DFT results

Compound, Space group, Functional, Remark, Result, experiment
Cu3I4Rb, No. 3, r2SCAN+rVV10, -, density 4.94 g/cm³; energy relative to competing phases 35 meV atom⁻¹; atomisation energy per atom 2.92 eV atom⁻¹, -
RbLu2ScO5, R3m, r2SCAN+rVV10, -, cell volume per atom 13.9 Å³ per atom, -
TiOF2, I41, r2SCAN, -, total magnetic moment per atom 0.00 μB/atom, -
VBr4, P-43m, r2SCAN+U+rVV10, -, total magnetic moment per atom 0.00 μB/atom, -
Li6AlN3, C2/m, PBE, -, calculated Eg (direct) 2.55 eV, -
MgO6TcW, No. 113, r2SCAN+U, -, calculated band gap 1.21 eV, -
Pt2GeSiTe2, Cm, r2SCAN+rVV10, -, density 9.90 g/cm³; energy relative to competing phases 51 meV atom⁻¹; atomisation energy per atom 4.85 eV atom⁻¹; electronic DOS g(EF) 0.076 per eV per atom, -
HfLu2O5, No. 63, "PET-OMat, quasi-harmonic to first order, on a structure that the potential relaxed and DFT didn't", -, "orientationally averaged coefficient of linear thermal expansion α at 300 K from a machine-learned interatomic potential 4.3 ppm/K; average linear CTE (300–1000 K, MLIP) 5.5 ppm/K; MLIP-predicted mode-averaged Gruneisen parameter at T = 300 K 0.88; thermal pressure coefficient αK_T at 300 K (MLIP) 1.96 MPa/K; MLIP-predicted coefficient of thermal expansion αa at 300 K 9.8 ppm/K; αb (300 K, MLIP) 1.3 ppm/K", -
MgP2Sn, No. 122, PBE, -, cell volume per atom 25.6 Å³ per atom, -
EuF7HfLi, No. 63, "r2SCAN+U, with Eu²⁺ and U = 5 eV", -, bottom of the unoccupied 4f states (r2SCAN+U) 13.9 eV; position of the highest occupied 4f level (r2SCAN+U) 2.9 eV, -
OsO4, C2/c, HSE06, -, calculated band gap 4.74 eV, -
Cs3LiSn4, No. 2, r2SCAN, -, cell volume per atom 45.0 Å³ per atom, -
Br4Nb, No. 64, r2SCAN+rVV10, -, total magnetic moment per atom 0.00 μB/atom, -
O6SrV2, No. 31, r2SCAN+rVV10, -, density 3.29 g/cm³; energy relative to competing phases 116 meV atom⁻¹; atomisation energy per atom 5.96 eV atom⁻¹, -
F4Re, No. 13, r2SCAN+rVV10, -, total magnetic moment per atom 0.00 μB/atom, -
Li2AuP, P63/mmc, HSEsol, -, formation enthalpy -0.64 eV atom⁻¹, -
NiRb3S3, No. 12, r2SCAN, -, calculated Eg (direct) 0.95 eV, -
LiCl·H2O, No. 63, r2SCAN+D3, -, total magnetic moment per atom 0.00 μB/atom, -
CaGdN5Ti3, No. 160, r2SCAN, the magnetic order is undecided, total magnetic moment per atom 0.69 μB/atom, -
bytízite (Cu3SbSe3), -, HSE06, -, calculated Eg (direct) 1.49 eV, -
GaPdTa, No. 216, r2SCAN, -, cell volume per atom 17.8 Å³ per atom, -
OTeU, No. 129, r2SCAN, -, largest atom-resolved magnetic moment 1.79 μB; net magnetization 0.38 T; energy of the lowest non-ferromagnetic order relative to the ferromagnetic state 6 meV per magnetic atom, "ordered moment 2 μB (PbFCl type, for U)"
Cl3NiTl, No. 221, HSE06, -, Eg (HSE06) 3.08 eV, -
V5CP3, P63/mcm, PBE, -, density 5.72 g/cm³; energy relative to competing phases 57 meV atom⁻¹; atomisation energy per atom 5.77 eV atom⁻¹; electronic DOS g(EF) 0.80 per eV per atom, -
AcVO4, I41/amd, r2SCAN+U, -, calculated Eg (direct) 3.63 eV, -
CuNaS, No. 62, HSE06, -, calculated Eg (direct) 2.72 eV; density 2.85 g/cm³, -
honeycomb IrNa2O3, -, r2SCAN, -, density 7.03 g/cm³; energy relative to competing phases 8 meV atom⁻¹; atomisation energy per atom 4.34 eV atom⁻¹; electronic DOS g(EF) 0.11 per eV per atom, -
BaBr3Li, No. 63, AFQMC on cohesion (with the RPA's size correction), -, AFQMC cohesive energy 3.80 eV atom⁻¹; fraction of the cohesive energy due to electron correlation 25 %, -
CaBiO2I, Cmcm, r2SCAN+rVV10, -, total magnetic moment per atom 0.00 μB/atom, -
Cs5Po2STl, No. 38, optB86b-vdW, -, total magnetic moment per atom 0.00 μB/atom, -
Li2BaSi, Pmmn, r2SCAN, -, formation enthalpy -0.34 eV atom⁻¹, -
F2O3Sr2Ti, No. 129, r2SCAN, -, density 4.58 g/cm³; energy relative to competing phases 75 meV atom⁻¹; atomisation energy per atom 5.99 eV atom⁻¹, -